DFT results

We ran r2SCAN+rVV10 on MnSe (space group P-3m1) and found that its maximum site-projected spin moment is 4.283 μ_B and its median optical excitation energy is 5.274 eV.
When GaAlN<sub>2</sub> (space group P3m1) is calculated with r2SCAN, the bulk elastic modulus is 204 GPa.
We ran PBEsol on Zn<sub>3</sub>Pt<sub>12</sub>Cr (space group P4/mmm) and found that its bulk elastic modulus is 251 GPa.
When AgCr<sub>3</sub>O<sub>8</sub> (space group C2/m) is calculated with HSE06, the theoretical band gap E<sub>g</sub> is 1.7 eV.
When AuScCa<sub>2</sub>S<sub>6</sub> (space group Fm-3m) is calculated with r2SCAN, the E<sub>form</sub> is -1.0 eV per atom.
We ran HSE06 on WCdSe<sub>4</sub> (space group P2/c) (in the MgWSe<sub>4</sub> lattice) and found that its theoretical band gap E<sub>g</sub> is 0.0 eV.
When NaTmSe2 (space group R-3m) is calculated with SevenNet-l3i5 (machine-learned potential), the average volume per atom is 25 A^3/atom.
When CrAs2S4 (space group P-1) is calculated with HSE06, the maximum site-projected spin moment is 3.378 μ_B.
When Nb7Ti (space group I4/mmm) is calculated with r2SCAN (remark: without LO-TO splitting), the ω<sub>max</sub>(Γ) is 223 cm-1.
When Hg<sub>8</sub>S<sub>3</sub>O<sub>2</sub>SeTe<sub>2</sub> (space group Pmm2) is calculated with PBEsol, the average volume per atom is 26 A^3/atom.
We ran PBEsol on ZnH<sub>12</sub>TeO<sub>9</sub> (space group R3) and found that its elastic tensor component C<sub>33</sub> is 62.49 GPa, its elastic tensor component C<sub>44</sub> is 10.52 GPa, its Poisson's ratio from the Hill-averaged bulk and shear moduli is 0.321, its isotropic aggregate V<sub>P</sub> is 4.722 km s⁻¹, its transverse elastic wave velocity in the polycrystal is 2.425 km s⁻¹ and its Debye temperature derived from elastic moduli is 395.9 K.
We ran PET-MAD-S 1.6+D3(BJ) (machine-learned potential) on C14H30Cl2N4O8 (space group P1) (at 4 GPa) and found that its lowest zone-centre optic mode frequency (negative when imaginary) is 39.75 cm-1.
When IrTiZr (space group Imma) ((001)-plane biaxial strain: +1%, cell clamped out of plane) is calculated with PBEsol, the DOS within ~0.2 eV of E<sub>F</sub> is 0.808 states/eV per atom, the strain energy is 3.938 meV/atom and the average in-plane stress (tensile positive) is 3.928 GPa.
When Ga<sub>2</sub>Ag<sub>7</sub> (space group P-3m1) is calculated with r2SCAN-L, the average volume per atom is 18 A^3/atom.
We ran PET-OMat-S (machine-learned potential) on CdCaBaP<sub>2</sub> (space group Cmc2<sub>1</sub>) and found that its Hill shear modulus is 28.54 GPa, its E<sub>VRH</sub> is 70.47 GPa, its Poisson's ratio from the Hill-averaged bulk and shear moduli is 0.235, its isotropic aggregate V<sub>P</sub> is 4.365 km s⁻¹, its transverse elastic wave velocity in the polycrystal is 2.570 km s⁻¹ and its Debye temperature derived from elastic moduli is 282.5 K.
We ran HSE06 on Al<sub>3</sub>In<sub>4</sub>P<sub>5</sub>As<sub>2</sub> (space group R3m) (at a pressure of 2 GPa) and found that its average volume per atom is 23 A^3/atom.